Calculated properties

With transition-state theory on rev-vdW-DF2//r²SCAN+rVV10 (no better than guessing on published processes), we obtain for the initial uptake of MoCl5 after the inhibitor bis(dimethylamino)dimethylsilane (100 Pa; a layer with a one-molecule gap in each cell wherever it stays) on disordered RuO2 layer on Ru(0001), with 3.8 OH per nm² (a model of ruthenium's native oxide) versus amorphous SiO2 with 4.1 OH per nm² (p<sub>precursor</sub> = 10 Pa) (remark: this method missed its lab check on sticking probabilities; first steps on ideal surfaces, not a film's selectivity; one patch of a glass that a learned potential made; the slab has a lower form; this approach missed its lab check on selectivity; uptake on oxidised Ru is rough) a log₁₀ of the uptake-rate ratio of oxidized Ru to SiO<sub>2</sub> at 250 °C of 6.9.